Computed values

[PBEsol] In2Nb5 (C2/m), (100) facet, 14.9 Å thin film: E_vac − EF = 3.8 eV
[LDA] RbCl (R3m), Br substituting for Cl (site 2 of 2), 1 in 14 (remark: doubtful: it includes the strain energy of another functional's geometry): substitution energy E_sub = 0.3 eV
[PBEsol] AuRh2La2 (Cmmm), neutral Au-on-Rh antisite, 25-atom host supercell: density of states within about 0.4 eV of the Fermi energy = 0.630 states/eV per atom
[PBEsol] h-InYO3, Dy-for-Y substitution (site 2 of 2), 1-in-6 replacement: a-axis length = 6.270 Å, lattice constant c = 12.23 Å, average distance from the dopant site to its 7 nearest neighbors = 2.347 Å, change in average atomic volume = 0.084 %
[r²SCAN] MnCoCaGe2 (I-4m2), neutral Co vacancy, 25-atom host supercell: largest on-site spin moment = 3.470 μB
[r²SCAN] BaRh2GeP, (100) film, about 8 Å thick: E_vac − EF = 3.9 eV
[PBEsol] ZnAg3Sr2 (Fmmm), Ba-for-Sr substitution (next to 8 Ag and 4 Zn), 1-in-12 replacement: substitution energy E_sub = 0.1 eV
[PBEsol] LaSeF (P63/mmc), (11-20) facet, 4.2 Å thin film: valence band maximum below the vacuum level = 5.9 eV
[r2SCAN+rVV10] ordered W0.25Mo0.75SeTe (Pmm2), neutral W-on-Se antisite (next to 2 Mo and 1 W), 24-atom host supercell: mean outward relaxation of the nearest neighbours around the defect = -0.190 Å, greatest distance moved by any host atom = 0.342 Å
[rVV10] Sn5Ge2Si5 (Pm) (remark: doubtful): density of states within about 0.4 eV of the Fermi energy = 0.121 states/eV per atom
[r2SCAN+D3(BJ)+SOC] CuY2Mg2 (Ibam), (010) facet, 13.5 Å thin film: E_vac − EF = 2.9 eV
[HSE06] GaZnCuIr, slab model of the (100) surface, roughly 10 Å in thickness, outermost Cu sites occupied by Li (remark: doubtful): density of states within about 0.2 eV of the Fermi energy = 0.257 states/eV per atom
[PBEsol+DMFT] Co4RhIr3 (R3m): highest long-lived on-site d-electron moment in the paramagnetic (PM) phase = 1.092 μB, maximum instantaneous local moment of a d shell = 1.744 μB, effective mass enhancement = 2.252
[B3PW91] Ge2Si (P31m), neutral Si vacancy, 36-atom cell: largest on-site spin moment = 0.188 μB
[r²SCAN] ZnInLaTe3 (P21/m): heat of formation = -1.0 eV atom⁻¹
[r²SCAN] Ta2MoCo9 (P-3m1), neutral Ta vacancy, 36-atom cell: mean outward relaxation of the nearest neighbours around the defect = -0.064 Å, greatest distance moved by any host atom = 0.069 Å